Calculated properties

Crystal; Space group; Method; Result
BaLaNbNiO6; P1, triclinic; r2SCAN+U; energy separation to the next valence band of the same spin 0.04 eV
MnO4Rb2Sn; I-4, tetragonal; r2SCAN+U; energy separation to the next valence band of the same spin 0.50 eV
AlMgO4V; Imma, orthorhombic; r2SCAN+U; energy separation to the next valence band of the same spin 0.00 eV
Fr2O4Pu; I4/mmm, tetragonal; r2SCAN; energy separation to the next valence band of the same spin 0.81 eV
Ac2RbS6U; R3, rhombohedral; r2SCAN+rVV10; "energy separation to the next valence band of the same spin 0.49 eV; E_VBM − E_VBM(opposite spin) 0.51 eV"
Cd2IrNa2O6; C2/m, monoclinic; r2SCAN; energy separation to the next valence band of the same spin 0.14 eV
IrMgO6Y2; P21/c, monoclinic; r2SCAN; energy separation to the next valence band of the same spin 0.00 eV
NaCa3OsO6; R-3c; r2SCAN; energy separation to the next valence band of the same spin 0.00 eV